- O12Ta2Y5 (C2/m, No. 12): r2SCAN states at Fermi level with spin-orbit coupling 0.06 per eV per atom, cohesive energy with spin-orbit coupling 7.29 eV/atom